HSE06+BSE predicts that BSiSbN₄ [R3] has an Eb (lowest direct exciton) of 0.733 eV, a photon energy of the first optically allowed exciton resonance of 3.573 eV and an index of refraction at 589 nm (excitons included) of 2.141.
HSE06+BSE predicts that Li₇O₂I₃ [I4/mmm] has an Eb (lowest direct exciton) of 0.412 eV, a photon energy of the first optically allowed exciton resonance of 5.023 eV and an index of refraction at 589 nm (excitons included) of 2.218.
HSE06+BSE gives LiLu₂TaO₆ [P2₁/c] (lattice fixed to that of LiLa₂TaO₆) (remark: doubtful) an Eb (lowest direct exciton) of 0.899 eV, a photon energy of the first optically allowed exciton resonance of 4.864 eV and an index of refraction at 589 nm (excitons included) of 2.113.
HSE06+BSE gives SrAs₂O₆ [C2/m] (lattice fixed to that of SrV₂O₆) an Eb (lowest direct exciton) of 0.676 eV, a photon energy of the first optically allowed exciton resonance of 3.322 eV and an index of refraction at 589 nm (excitons included) of 1.986.
HSE06+BSE gives RbCdInF₆ [P312] an Eb (lowest direct exciton) of 1.943 eV, a photon energy of the first optically allowed exciton resonance of 4.577 eV and an index of refraction at 589 nm (excitons included) of 1.502.
Measurements on Ta2O5 (phase not stated) at ambient pressure find a refractive index of 2.24 (single crystal, at 514.5 nm). HSE06+BSE gives Ta₂O₅ [Cmmm] (at a pressure of 1.5 GPa) an Eb (lowest direct exciton) of 0.505 eV and an index of refraction at 589 nm (excitons included) of 2.369.
Measurements on unstrained MgTiO3 (geikielite (hexagonal), R-3) find a refractive index of 2.19 (mean index). HSE06+BSE gives LiNbO3-type MgTiO₃ [R3c] (-1.5% uniaxial deformation along [0001]) an Eb (lowest direct exciton) of 0.838 eV, a photon energy of the first optically allowed exciton resonance of 4.493 eV and an index of refraction at 589 nm (excitons included) of 2.306.
In experiments on H4NF (solid, P63mc) at ambient pressure, the refractive index is 1.315 (at 589 nm, hexagonal). HSE06+BSE predicts that H4NF [P63mc] (at 9 GPa) has an Eb (lowest direct exciton) of 1.494 eV, a photon energy of the first optically allowed exciton resonance of 7.181 eV and an index of refraction at 589 nm (excitons included) of 1.461.